Calculated properties

crystal  space group  system  method  result
tin platinum sulfide (SnPt₂S₆)  P3̄m1  neutral Pt self-interstitial (Ptᵢ), 36-atom supercell, elemental reference states  PBE+D3(BJ)  defect formation enthalpy ΔHf 1.19 eV
intermetallic NbW₄  R3̄m  -  MACE-MPA-0 (machine-learned potential)  formation energy per atom -0.05 eV per atom
titanium platinum selenide (TiPtSe₄)  P3̄m1  -  r²SCAN+rVV10  density of electronic states g(E) within roughly 0.4 eV on either side of the Fermi level 0.258 states/eV per atom
Ag  Fm3̄m  Pt substitutional (Pt_Ag), 1/27 substitution  PBE  lattice constant a 4.135 Å; mean dopant-site bond length (CN = 12) 2.907 Å; ΔV_atom/V_atom -0.819 %